Relaxed structures from a DFT study of these cases, among others:
- the reaction CrCl* + F* + HCl(g) → CrCl2* + HF(g) at a top Cr atom (originally bonded to 5 F) on CrF3(01-12) at its fivefold site
- the reaction CrCl2* + F* → Cr vacancy + CrFCl2(g) at a top Cr atom (originally bonded to 5 F) on CrF3(01-12) at its fivefold site
- the reaction Cr* + 3 F* → Cr vacancy + CrF3(g) at a top Cr atom (originally bonded to 5 F) on CrF3(01-12) at its fivefold site
- the reaction Cr* + 3 F* + 2 HCl(g) → Cr vacancy + CrFCl2(g) + 2 HF(g) at a top Cr atom (originally bonded to 5 F) on CrF3(01-12) at its fivefold site
- the vacancy left by removing a top Cr atom (originally bonded to 5 F) and 3 F on CrF3(01-12) at its fivefold site
- the etch reaction CrF3(s) + 2 HCl(g) → CrFCl2(g) + 2 HF(g) of bulk CrF3 (R-3c)
- the reaction CrCl* + F* + SiCl4(g) → CrCl2* + SiFCl3(g) at a top Cr atom (originally bonded to 5 F) on CrF3(01-12) at its fivefold site
- the reaction Cr* + 3 F* + 2 SiCl4(g) → Cr vacancy + CrFCl2(g) + 2 SiFCl3(g) at a top Cr atom (originally bonded to 5 F) on CrF3(01-12) at its fivefold site

They can include metastable forms and reference structures, such as a clean host or a free molecule. Learned potentials proposed many of the starting structures, and made any amorphous part.

A slab (2 Cl, 30 Cr and 88 F atoms), relaxed in r2SCAN+rVV10 with the first 35 atoms held:
120
Lattice="11.023 0 0 0.7029 11.5167 0 0 0 30" pbc="T T F"
F 10.505 0.51 6
F 6.237 2.813 6
F 1.968 5.116 6
F 8.722 7.419 6
F 4.454 9.723 6
F 7.786 0.97 7.193
F 1.768 1.295 7.165
F 3.517 3.273 7.193
F 8.522 3.598 7.165
F 10.272 5.576 7.193
F 4.253 5.902 7.165
F 6.003 7.88 7.193
F 11.008 8.205 7.165
F 1.734 10.183 7.193
F 6.739 10.508 7.166
Cr 0.154 0.328 7.63
Cr 6.909 2.632 7.63
Cr 2.64 4.935 7.63
Cr 9.395 7.238 7.63
Cr 5.126 9.542 7.63
Cr 3.521 1.508 7.804
Cr 10.276 3.811 7.804
Cr 6.007 6.115 7.804
Cr 1.739 8.418 7.804
Cr 8.493 10.721 7.804
F 5.362 1.619 8.185
F 10.344 1.972 8.191
F 1.093 3.922 8.186
F 6.075 4.276 8.191
F 7.848 6.226 8.186
F 1.807 6.579 8.191
F 3.579 8.529 8.186
F 8.561 8.882 8.191
F 10.333 10.832 8.186
F 4.292 11.186 8.191
F 0.879 0.166 9.465
F 3.043 1.964 9.526
F 7.609 2.477 9.466
F 9.818 4.28 9.527
F 3.301 4.798 9.515
F 5.511 6.568 9.516
F 10.107 7.081 9.479
F 1.243 8.87 9.517
F 5.838 9.382 9.473
F 7.993 11.18 9.512
F 7.765 7.398 10.746
F 4.619 0.19 10.778
F 9.558 0.474 10.755
F 0.383 2.501 10.78
F 5.276 2.789 10.772
F 7.122 4.792 10.816
F 1.006 5.112 10.831
F 2.829 7.088 10.835
F 9.584 9.389 10.762
F 3.492 9.697 10.769
Cr 0.38 0.64 11.204
Cr 7.119 2.921 11.23
Cr 9.604 7.546 11.22
Cr 5.338 9.858 11.212
Cr 3.755 1.799 11.332
Cr 10.513 4.093 11.324
Cr 2.847 5.239 11.303
Cr 6.235 6.405 11.292
Cr 1.956 8.705 11.31
Cr 8.723 11 11.295
F 7.122 1.088 11.742
F 8.98 3.016 11.652
F 4.704 5.369 11.728
F 9.625 5.722 11.747
F 5.351 8.03 11.735
F 1.066 10.332 11.743
F 2.193 0.792 11.768
F 2.856 3.403 11.796
F 11.414 7.717 11.778
F 7.16 10.004 11.758
F 10.884 1.172 12.984
F 6.551 3.327 13.011
F 9.02 8.03 13.025
F 4.789 10.366 13.003
F 9.378 10.831 13.04
F 4.393 1.66 13.093
F 11.191 4.016 13.123
F 2.307 5.646 13.128
F 6.928 6.379 13.06
F 2.589 8.565 13.06
F 8.776 4.287 13.759
F 4.504 6.627 13.939
F 2.142 10.913 14.229
F 8.256 1.697 14.272
F 3.949 4.074 14.447
F 11.195 8.756 14.401
F 7.024 11.168 14.353
F 2.118 1.951 14.502
F 6.236 8.602 14.518
F 10.331 6.2 14.612
Cr 0.531 0.954 14.683
Cr 7.425 3.343 14.698
Cr 5.408 10.282 14.729
Cr 10.335 4.292 14.84
Cr 6.18 6.708 14.806
Cr 9.556 7.906 14.775
Cr 3.103 5.716 14.878
Cr 2.038 9.104 14.877
Cr 8.88 11.397 14.875
Cr 4.016 2.23 14.978
F 6.467 4.894 15.129
F 10.608 2.461 15.243
F 10.774 11.468 15.24
F 2.138 7.276 15.326
F 3.907 9.336 15.334
F 4.02 0.341 15.423
F 5.911 2.389 15.37
F 8.862 9.52 15.384
F 8.001 7.023 15.453
Cl 1.333 4.615 16.037
F 8.824 3.959 16.059
F 7.718 0.357 16.516
F 1.542 9.667 16.489
F 3.596 2.627 16.648
Cl 4.67 6.426 16.632

A slab (2 Cl, 30 Cr and 88 F atoms), relaxed in r2SCAN+rVV10 with the first 35 atoms held:
120
Lattice="11.023 0 0 0.7029 11.5167 0 0 0 30" pbc="T T F"
F 10.505 0.51 6
F 6.237 2.813 6
F 1.968 5.116 6
F 8.722 7.419 6
F 4.454 9.723 6
F 7.786 0.97 7.193
F 1.768 1.295 7.165
F 3.517 3.273 7.193
F 8.522 3.598 7.165
F 10.272 5.576 7.193
F 4.253 5.902 7.165
F 6.003 7.88 7.193
F 11.008 8.205 7.165
F 1.734 10.183 7.193
F 6.739 10.508 7.166
Cr 0.154 0.328 7.63
Cr 6.909 2.632 7.63
Cr 2.64 4.935 7.63
Cr 9.395 7.238 7.63
Cr 5.126 9.542 7.63
Cr 3.521 1.508 7.804
Cr 10.276 3.811 7.804
Cr 6.007 6.115 7.804
Cr 1.739 8.418 7.804
Cr 8.493 10.721 7.804
F 5.362 1.619 8.185
F 10.344 1.972 8.191
F 1.093 3.922 8.186
F 6.075 4.276 8.191
F 7.848 6.226 8.186
F 1.807 6.579 8.191
F 3.579 8.529 8.186
F 8.561 8.882 8.191
F 10.333 10.832 8.186
F 4.292 11.186 8.191
F 0.872 0.158 9.47
F 3.033 1.967 9.518
F 7.623 2.462 9.467
F 9.771 4.293 9.502
F 3.321 4.801 9.499
F 5.529 6.578 9.521
F 10.11 7.079 9.476
F 1.28 8.864 9.536
F 5.825 9.381 9.488
F 7.993 11.183 9.514
F 0.344 2.485 10.731
F 4.617 0.176 10.775
F 9.551 0.49 10.754
F 5.279 2.779 10.789
F 7.11 4.788 10.769
F 1.013 5.119 10.797
F 2.849 7.102 10.825
F 7.774 7.399 10.777
F 9.594 9.395 10.757
F 3.504 9.701 10.819
Cr 0.37 0.639 11.208
Cr 7.132 2.936 11.208
Cr 9.618 7.546 11.222
Cr 5.35 9.844 11.241
Cr 3.743 1.782 11.3
Cr 10.508 4.1 11.278
Cr 2.856 5.253 11.279
Cr 6.245 6.399 11.319
Cr 8.73 11.003 11.294
Cr 1.974 8.701 11.354
F 8.953 3.09 11.729
F 2.827 3.389 11.716
F 2.187 0.797 11.758
F 7.139 1.109 11.752
F 4.697 5.393 11.754
F 9.618 5.717 11.752
F 11.431 7.711 11.781
F 5.361 8.021 11.78
F 7.176 10.006 11.762
F 1.071 10.331 11.756
F 10.886 1.181 12.998
F 6.597 3.442 12.996
F 11.178 3.91 13.004
F 9.087 8.068 13.014
F 4.821 10.355 13.046
F 9.418 10.846 13.03
F 4.386 1.526 13.073
F 2.409 5.763 13.092
F 6.897 6.263 13.073
F 2.613 8.543 13.123
F 3.976 3.879 13.93
F 8.826 4.291 14.229
F 2.16 10.946 14.199
F 8.225 1.693 14.287
F 10.659 6.293 14.302
F 7.068 11.167 14.305
F 6.337 8.617 14.419
F 11.333 8.885 14.402
F 2.135 1.949 14.526
F 4.594 6.4 14.461
Cr 0.513 0.975 14.707
Cr 7.321 3.298 14.678
Cr 9.761 7.897 14.719
Cr 4.004 2.228 14.831
Cr 10.642 4.429 14.828
Cr 3.084 5.316 14.842
Cr 5.489 10.261 14.758
Cr 8.897 11.362 14.865
Cr 6.404 6.739 14.95
Cr 2.137 9.157 14.956
F 5.854 2.278 15.239
F 1.467 4.422 15.171
F 10.061 0.001 15.279
F 10.687 2.54 15.318
F 8.287 6.943 15.334
F 8.962 9.487 15.35
F 6.551 4.85 15.38
F 4.001 9.357 15.4
F 4.072 0.383 15.458
Cl 2.164 7.078 16.047
F 7.67 0.335 16.49
F 10.12 4.874 16.468
F 1.653 9.944 16.485
Cl 3.741 3.76 16.632
F 5.947 7.18 16.602

A slab (2 Cl, 30 Cr and 88 F atoms), relaxed in r2SCAN+rVV10 with the first 35 atoms held:
120
Lattice="11.023 0 0 0.7029 11.5167 0 0 0 30" pbc="T T F"
F 10.505 0.51 6
F 6.237 2.813 6
F 1.968 5.116 6
F 8.722 7.419 6
F 4.454 9.723 6
F 7.786 0.97 7.193
F 1.768 1.295 7.165
F 3.517 3.273 7.193
F 8.522 3.598 7.165
F 10.272 5.576 7.193
F 4.253 5.902 7.165
F 6.003 7.88 7.193
F 11.008 8.205 7.165
F 1.734 10.183 7.193
F 6.739 10.508 7.166
Cr 0.154 0.328 7.63
Cr 6.909 2.632 7.63
Cr 2.64 4.935 7.63
Cr 9.395 7.238 7.63
Cr 5.126 9.542 7.63
Cr 3.521 1.508 7.804
Cr 10.276 3.811 7.804
Cr 6.007 6.115 7.804
Cr 1.739 8.418 7.804
Cr 8.493 10.721 7.804
F 5.362 1.619 8.185
F 10.344 1.972 8.191
F 1.093 3.922 8.186
F 6.075 4.276 8.191
F 7.848 6.226 8.186
F 1.807 6.579 8.191
F 3.579 8.529 8.186
F 8.561 8.882 8.191
F 10.333 10.832 8.186
F 4.292 11.186 8.191
F 0.885 0.152 9.459
F 3.046 1.963 9.525
F 7.591 2.477 9.479
F 9.776 4.295 9.502
F 3.317 4.805 9.508
F 5.524 6.568 9.521
F 10.114 7.083 9.47
F 1.279 8.863 9.537
F 5.821 9.384 9.489
F 7.988 11.183 9.509
F 9.564 0.478 10.741
F 0.369 2.486 10.731
F 4.628 0.187 10.779
F 5.272 2.798 10.81
F 7.108 4.791 10.821
F 1.006 5.116 10.779
F 2.84 7.094 10.828
F 7.767 7.391 10.778
F 9.59 9.392 10.753
F 3.499 9.702 10.826
Cr 0.383 0.631 11.193
Cr 7.123 2.932 11.248
Cr 9.613 7.545 11.211
Cr 5.349 9.854 11.241
Cr 3.752 1.788 11.316
Cr 10.513 4.091 11.264
Cr 2.841 5.248 11.289
Cr 6.226 6.403 11.325
Cr 8.73 11.006 11.285
Cr 1.971 8.694 11.352
F 8.986 3.026 11.651
F 2.813 3.385 11.719
F 9.64 5.717 11.726
F 1.068 10.325 11.746
F 2.198 0.787 11.755
F 7.133 1.095 11.751
F 4.673 5.406 11.776
F 11.424 7.708 11.781
F 5.342 8.031 11.77
F 7.177 10.006 11.76
F 10.932 1.181 12.981
F 6.58 3.366 13.042
F 11.225 3.97 13.021
F 9.076 8.036 13.012
F 4.822 10.391 13.04
F 9.421 10.859 13.016
F 4.409 1.549 13.096
F 2.318 5.737 13.104
F 6.843 6.304 13.087
F 2.604 8.497 13.123
F 8.806 4.341 13.749
F 3.877 3.89 13.952
F 2.203 10.883 14.109
F 8.29 1.752 14.284
F 7.076 11.214 14.312
F 6.289 8.651 14.383
F 11.318 8.805 14.424
F 4.471 6.356 14.492
F 2.201 1.902 14.579
F 10.462 6.195 14.565
Cr 0.586 0.897 14.671
Cr 7.479 3.42 14.724
Cr 10.419 4.274 14.736
Cr 9.681 7.918 14.741
Cr 5.493 10.304 14.752
Cr 8.918 11.424 14.844
Cr 4.087 2.264 14.865
Cr 2.937 5.287 14.875
Cr 6.292 6.78 14.943
Cr 2.137 9.136 14.942
F 10.717 2.448 15.221
F 10.804 11.471 15.208
F 5.932 2.419 15.323
F 1.223 4.465 15.305
F 6.541 4.934 15.33
F 8.943 9.536 15.32
F 8.172 7.034 15.372
F 3.995 9.386 15.379
F 4.151 0.425 15.509
F 8.952 3.971 16.031
Cl 2.12 7.094 16.099
F 1.671 10.024 16.429
F 7.738 0.359 16.49
Cl 3.662 3.797 16.646
F 5.825 7.247 16.587

A molecule (2 Cl, 1 Cr and 1 F atoms, net moment 3 μB), relaxed in r2SCAN+rVV10:
4
pbc="F F F"
Cr 0.115 -0.013 0.016
F 1.765 -0.178 0.465
Cl -1.161 -1.709 -0.09
Cl -0.718 1.899 -0.391
